DFT results

DFT (r2SCAN) predicts that HfLa3Mn5O14 (space group P321, trigonal) has a highest spin moment of any atom of 4.060 Bohr magnetons.